Simulation summary

compound	space group	case	functional	result
trigonal HfZrSe₃Te	P3m1	-0.75% [11̄00] uniaxial strain	rVV10	lowest optical phonon at the zone centre (negative if imaginary) 22.12 cm⁻¹
tetragonal yttrium orthoniobate	I4₁/a	under biaxial strain of +0.8% in the (001) plane	DFT-r2SCAN	lowest optical phonon at the zone centre (negative if imaginary) 114.0 cm⁻¹; mean electronic relative permittivity 4.406; long-wavelength refractive index (mean over directions) 2.099; birefringence (extraordinary less ordinary index) -0.072
hexagonal CsRbLa₂O₄	P6̄m2	under biaxial strain of +3% in the (0001) plane	DFT-PBEsol	lowest optical phonon at the zone centre (negative if imaginary) 32.63 cm⁻¹; mean electronic relative permittivity 4.056; long-wavelength refractive index (mean over directions) 2.014; birefringence (extraordinary less ordinary index) -0.141
tetragonal BeAl₂SiN₄	I4̄2m	-	DFT-PBEsol	lowest optical phonon at the zone centre (negative if imaginary) 367.6 cm⁻¹; mean electronic relative permittivity 4.629; long-wavelength refractive index (mean over directions) 2.151; birefringence (extraordinary less ordinary index) 0.001
cubic LaYCu₄	F4̄3m	-	SevenNet-0 (machine-learned potential)	lowest optical phonon at the zone centre (negative if imaginary) 74.24 cm⁻¹
2H-niobium(IV) sulfide	P6₃/mmc	under biaxial strain of +2.4% in the (0001) plane	rev-vdW-DF2	lowest optical phonon at the zone centre (negative if imaginary) 37.83 cm⁻¹
monoclinic MgGa₄O₇	C2/c	-	MACE-MPA-0+D3(BJ) (machine-learned potential)	lowest optical phonon at the zone centre (negative if imaginary) 69.80 cm⁻¹
rhombohedral Zn₂SnSiO₆	R3	-	DFT-r2SCAN	lowest optical phonon at the zone centre (negative if imaginary) 111.1 cm⁻¹; mean electronic relative permittivity 4.037; long-wavelength refractive index (mean over directions) 2.009; birefringence (extraordinary less ordinary index) -0.033
trigonal Hg₂ZnSe₃	P3m1	at 4 GPa	SOGGA	lowest optical phonon at the zone centre (negative if imaginary) 11.09 cm⁻¹
L12 titanium trialuminide	-	+1% [110] uniaxial strain	vdW-DF3-opt1	lowest optical phonon at the zone centre (negative if imaginary) 250.7 cm⁻¹
CuZn3Te4	P-43m	-	MACE-MPA-0 (machine-learned potential)	lowest optical phonon at the zone centre (negative if imaginary) 50.11 cm⁻¹
orthorhombic Al₂Te₅	Cmc2₁	-	r2SCAN+D3(BJ)	lowest optical phonon at the zone centre (negative if imaginary) 17.68 cm⁻¹
Cu3Au-type MnNi₃	-	-	MEAM (force field)	lowest optical phonon at the zone centre (negative if imaginary) 212.7 cm⁻¹
hexagonal YHBrI	P6₃mc	-2% [0001] uniaxial strain	r2SCAN+D3(BJ)	lowest optical phonon at the zone centre (negative if imaginary) 20.12 cm⁻¹
CsInTe2	C2	-	PET-OMAD-S (machine-learned potential)	lowest optical phonon at the zone centre (negative if imaginary) 18.36 cm⁻¹
YVN2	P63/mmc	-	PET-OMat-S (machine-learned potential)	lowest optical phonon at the zone centre (negative if imaginary) 100.5 cm⁻¹
wurtzite boron monophosphide	-	+1.6% uniaxial deformation along [112̄0], cell otherwise fixed	GFN1-xTB (tight binding)	lowest optical phonon at the zone centre (negative if imaginary) 191.1 cm⁻¹
Mg2Zr2Al	I4/mmm	-	MACE-MPA-0 (machine-learned potential)	lowest optical phonon at the zone centre (negative if imaginary) 95.54 cm⁻¹
monoclinic MgZn₃Hg₂S₅Se	Cm	-	DFT-PBEsol	lowest optical phonon at the zone centre (negative if imaginary) 18.66 cm⁻¹
PtGe2	Pnnm	+2% biaxial strain in the (001) plane, other dimensions held	DFT-PBEsol	lowest optical phonon at the zone centre (negative if imaginary) 73.65 cm⁻¹
Cs2KRhF6	Fm-3m	-	DFT-r2SCAN	lowest optical phonon at the zone centre (negative if imaginary) 63.80 cm⁻¹; mean electronic relative permittivity 2.418; long-wavelength refractive index (mean over directions) 1.555; birefringence (extraordinary less ordinary index) 0.000
orthorhombic Nb₃MoRu₂	Cmmm	under biaxial strain of +1.5% in the (001) plane	PET-MAD-S 1.6 (machine-learned potential)	lowest optical phonon at the zone centre (negative if imaginary) 109.7 cm⁻¹
tetragonal YHfGa₆	P4/mmm	-	PET-OMat-S (machine-learned potential)	lowest optical phonon at the zone centre (negative if imaginary) 62.97 cm⁻¹
rhombohedral LaAuO₂	R3̄m	under biaxial strain of +1.5% in the (0001) plane, other dimensions fixed	N12	lowest optical phonon at the zone centre (negative if imaginary) 80.80 cm⁻¹
trigonal Sr₂CaO₃	P3̄m1	-	DFT-PBEsol	lowest optical phonon at the zone centre (negative if imaginary) 99.19 cm⁻¹; mean electronic relative permittivity 3.895; mean lattice thermal conductivity at 300 K 6.938 W/(m K); lattice thermal conductivity across the c axis at 300 K 7.010 W/(m K); lattice thermal conductivity along the c axis at 300 K 6.795 W/(m K); mean lattice thermal conductivity at 300 K with a single isotope of each element 6.962 W/(m K)
GeSi7C8	P-4m2	-	GFN1-xTB (tight binding)	lowest optical phonon at the zone centre (negative if imaginary) 118.5 cm⁻¹
PtNi	R-3m	-1% biaxial strain in the (11-20) plane	MEAM (force field)	lowest optical phonon at the zone centre (negative if imaginary) 142.4 cm⁻¹
tetragonal Lu₄Au₃Li	P4/mmm	-	PET-OMat-S (machine-learned potential)	lowest optical phonon at the zone centre (negative if imaginary) 33.96 cm⁻¹
rhombohedral Mg₂AlIn₃O₈	R3̄m	at the lattice parameters of Mg₂AlGa₃O₈	DFT-PBEsol	lowest optical phonon at the zone centre (negative if imaginary) 63.27 cm⁻¹; mean electronic relative permittivity 3.668; long-wavelength refractive index (mean over directions) 1.915; birefringence (extraordinary less ordinary index) 0.001
hexagonal copper(II) sulphide	P6₃mc	under biaxial strain of -2.4% in the (0001) plane	DFT-PBEsol	lowest optical phonon at the zone centre (negative if imaginary) 28.00 cm⁻¹
orthorhombic FeMn₃B₂	Fmm2	-	DFT-PBEsol	lowest optical phonon at the zone centre (negative if imaginary) 258.9 cm⁻¹
trigonal Zr₂CN₄	P3̄m1	-	DFT-r2SCAN	lowest optical phonon at the zone centre (negative if imaginary) 150.2 cm⁻¹; mean lattice thermal conductivity at 300 K 5.548 W/(m K); lattice thermal conductivity across the c axis at 300 K 6.074 W/(m K); lattice thermal conductivity along the c axis at 300 K 4.496 W/(m K); mean lattice thermal conductivity at 300 K with a single isotope of each element 5.599 W/(m K)